First-principles data

| crystal | symmetry | case | theory | remark | result |
|---|---|---|---|---|---|
| CaFe2O4-type strontium indate | - | chlorine replacing oxygen (Cl_O), site 4c at 0.48 0.25 0.28 | r²SCAN with HSE06 band edges | further charges may be stable | ε(1+/0) − E_v 3.44 eV; E_c − ε(1+/0) 0.02 eV |
| alpha-Al2O3 | R-3c | C on Al's site next to Y on Al's site | r²SCAN | C_Al–Y_Al(-3) can rearrange into a lower defect; C_Al–Y_Al(-3) is lower with its parts further apart; C_Al–Y_Al(-3) has rearranged away from the named sites; C_Al–Y_Al(-4) has rearranged away from the named sites; the host may rearrange around C_Al–Y_Al(-4) | ε(3-/4-) − E_v 5.26 eV |
| hexagonal cadmium sulphide (CdS) | P6₃mc, no. 186 | sulfur on the cadmium site (S_Cd), site 2b at 1/3 2/3 0.25 | HSE | - | ε(2+/1+) − E_v 0.11 eV; E_c − ε(2+/1+) 2.07 eV; ε(1+/0) − E_v 0.84 eV; E_c − ε(1+/0) 1.34 eV; ε(0/1-) − E_v 1.82 eV; E_c − ε(0/1-) 0.36 eV |
| SrSeO4 | P21/c | Sm on Sr's site | r²SCAN with HSE06 band edges | 4f levels left out | ε(1+/1-) − E_v 4.39 eV; E_c − ε(1+/1-) 1.58 eV |